Calculated properties

Q: What does CCSD(T)//PBE0-D3(BJ) give for the gas-phase reaction CHBr3 → CBr3 + H?
A: The BDE_298 is 393.0 kJ mol⁻¹.

Task: estimate the r2SCAN+rVV10 result for TiI4 adsorbed on a-Si3N4 with an areal density of 4.3 per nm² for NH2 and 4.3 per nm² for NH (surface cell area 1.16 nm²) (remark: one patch of a glass that a learned potential made; the slab has a lower form).
Answer: minimum interatomic distance between Ti of the adsorbed molecule and N of the substrate surface 2.09 Å, relative lengthening of the molecule's most elongated Ti-I bond upon adsorption 7 % and net charge of the adsorbed molecule by Bader charge analysis -0.13 e